First-principles data

## Σ3 (111)[1-10] symmetric tilt grain boundary in bcc Mo, pulled along its normal at 0 K with the lateral lattice held, 30-site bicrystal 4.5 Å across at its narrowest with boundaries 14 Å apart, 450 eV cutoff, strain counted from the clean bicrystal's length
DFT-r2SCAN results
distance between the Mo-Mo neighbours that the load stretches most (at 0% strain): 2.86 Å
radius of the largest cavity at a strain of 0%, from its centre to the nearest nucleus: 2.1 angstrom